gas-phase dissociation Te(iPr)⁺ → Te⁺ + iPr; ωB97M-V//ωB97X-D3(BJ) (remark: not checked against measurements); 0 K dissociation energy 2.94 eV
dissociation of gaseous ZrCl2(NH2)⁻ into ZrCl2⁻ and NH2; ωB97M-V//ωB97X-D3(BJ) (remark: not checked against measurements); 0 K dissociation energy 3.93 eV
cleavage of free ZrCl(OH)2⁺ into Zr(OH)2 and Cl with the charge retained on the Cl fragment; ωB97M-V//ωB97X-D3(BJ) (remark: not checked against measurements; a ground state's spin is unsure); 0 K dissociation energy 11.63 eV
gas-phase dissociation GaH3(NHMe2)⁺ (in loosely held pieces) → GaH2(NHMe2) + H⁺; ωB97M-V//ωB97X-D3(BJ) (remark: not checked against measurements); 0 K dissociation energy 8.89 eV